Computed values

compound, space group, case, method, remark, result, expt.
orthorhombic GaLaCa₂N, Cmmm, -, SG4, -, computed energy gap 0.0 eV, -
tetragonal Bi₂O₂Te, I4/mmm, "Nb substituting for Bi (Nb_Bi), 1 in every 10 substituted", SOGGA, -, DOS within ~0.4 eV of E_F 0.254 states/eV per atom, -
orthorhombic ordered Mg₀.₂Zn₀.₈O (010), Immm, 6.4-Å-thick slab, SevenNet-l3i5 (machine-learned potential), -, E_surf 0.6 J/m2, -
rhombohedral ordered Hg₀.₄Zn₀.₆Te (11-20), R3m, 6.6-Å-thick slab, r2SCAN+D3(BJ), doubtful: it includes the strain energy of another functional's geometry, E_surf 0.3 J/m2, -
monoclinic AlCu₂Eu, C2/m, -, DFT-HSE06, -, atomic volume 21 Å³ per atom, -
K2HfPoO6, Fm-3m, "Ta substituting for Hf, 1 in 4", r2SCAN-L, -, substitution energy 0.7 eV, -
Sn5SSe4, I4/mmm, "(110) surface, 11.8 Å film", DFT-r2SCAN, -, IP 4.3 eV, -
orthorhombic PtHoSi, Pnma, -, DFT-PBEsol, -, magnetization M 1.2 μ_B/atom, -
Ga₂AuBa, -, "(001) surface slab, thickness: approx. 14 Å, indexing: ordered cell", DFT-PBEsol, -, unit-cell parameter a 4.353 Å; b 12.19 Å; mean nearest-neighbour (NN) spacing 2.789 Å; z_max − z_min of the atomic positions 12.93 Å, -
cubic InCu₄Au, F-43m, "Sn substituting for In (Sn_In), 1 in every 4 substituted", DFT-r2SCAN, -, DOS within ~0.4 eV of E_F 0.334 states/eV per atom, -
Fe3Si, Fm-3m, "Cd substituting for Fe (next to 8 Fe), 1 in 24", DFT-PBEsol, doubtful, total magnetization of the cell 32.51 Bohr magnetons, -
monoclinic ordered GaAs₀.₅Sb₀.₅ (001), P2₁, 10.9-Å-thick slab, DFT-HSE06, -, computed energy gap 0.0 eV, "bulk GaAs0.5Sb0.5 (alloy, F-43m): band gap = 0.81 eV"
L10 AuCu, P4/mmm, "Cr substituting for Cu, 1 in 16", vdW-DF2, -, DOS within ~0.4 eV of E_F 0.324 states/eV per atom; spin polarisation in the vicinity of the Fermi level 2.82 %; total magnetization of the cell 3.723 Bohr magnetons; max. atomic spin moment m_s 3.400 Bohr magnetons, -
Ta2NbW4, Cm, "neutral W-on-Ta antisite (14-fold site), 28-atom cell", OFR2, -, DOS within ~0.4 eV of E_F 0.622 states/eV per atom, -
FeAlGe, P42/mmc, -, DFT-r2SCAN, -, ΔH_f 0.0 eV atom⁻¹, -
tetragonal Cd₄SSeTe₂, I-42m, "As substituting for Se (As_Se), 1 in every 4 substituted", B1WC, "doubtful: the step to a band edge, which was taken from another method's bands, may not hold here", computed ε(lowest unoccupied) − ε(highest occupied) 0.000 eV, -